## anatase TiO2, copper substitutional on titanium, charge 0, spin 3/2, about C2v symmetry, nucleus: Ti with 6 O at 1.88 to 1.98 Å, 3.75 Å from the atom with the most spin, mean of 2 alike
PBEsol on HSE06 geometries results
remark: not checked against measurements; a lower, rearranged state exists
nuclear quadrupole coupling constant C_Q of ⁴⁷Ti: -7.46 MHz